DFT results

| formula | space group | system | method | remark | result |
|---|---|---|---|---|---|
| C6H8F4Hg2N2 | P-1 | - | r2SCAN+D4 | - | volume 10 Å^3/atom |
| HfPt₂Se₄Te₂ | Cm | +1% isotropic strain within the (001) plane | rev-vdW-DF2 | - | volume 24 Å^3/atom |
| Ba2TiRuO6 | P4/mmm | P4/mmm order with 33% unlike pairs | r2SCAN | - | density 6.781 g/cm³; average nearest-neighbor distance ⟨dNN⟩ 2.150 Å |
| Al₈C₂S₇O | Cm | - | HSE06 | - | shortest S–neighbor distance in the first coordination shell 2.221 Å; maximum first-shell bond length around sulfur 2.402 Å |
| InNi₂Al | P4/mmm | - | SevenNet-l3i5 (machine-learned potential) | - | Hill shear modulus 28.07 GPa; modulus of elasticity (Hill average) 78.52 GPa; elastic stiffness coefficient c11 153.1 GPa; elastic stiffness coefficient c12 123.3 GPa; elastic stiffness coefficient c13 113.2 GPa; elastic stiffness coefficient c33 155.9 GPa |
| CsScH₂P₂O₈ | P2₁/c | +3% strain applied along the [100] axis | HSE06 | doubtful: the result may have an error that comes from the set-up or the analysis | average electron effective mass 2.09 mₑ |
| Sc₂FeGaC | P4/mmm | - | HISS | - | volume 15 Å^3/atom |
| W₂RhNi₈ | C2/m | - | r2SCAN | - | density 12.20 g/cm³; average nearest-neighbor distance ⟨dNN⟩ 2.494 Å; length of lattice vector a 13.03 Å; b-axis length 3.608 Å; cell length c 5.621 Å; conventional unit-cell parameter β 104.3 deg |
| HfZrB₄ | P6/mmm | -2% isotropic strain within the (101̄0) plane | HSE06 | - | theoretical band gap Eg 0.0 eV |
| Mn₅Ga₂Ge | I4̄m2 | +2% isotropic strain within the (001) plane | r2SCAN | not the ground state | volume 14 Å^3/atom |
| CoNiInSb | Pmma | - | PBEsol | - | magnetic moment per atom 0.2 μ_B/atom |
| BaCuO₂ | Cmmm | - | BEEF-vdW | - | theoretical band gap Eg 0.0 eV |